Simulation summary

r²SCAN run on Y2NiIr2 (Immm, No. 71) finished: electric field gradient V_zz at Y = -6.87 ×10²¹ V/m², yttrium electric field gradient (EFG) asymmetry parameter = 0.80, electric field gradient V_zz at Ni = 2.22 ×10²¹ V/m², nickel electric field gradient (EFG) asymmetry parameter = 0.66, Ni quadrupolar coupling magnitude = 8.70 MHz, highest zero-field quadrupole resonance frequency of the Ni nuclei = 4.65 MHz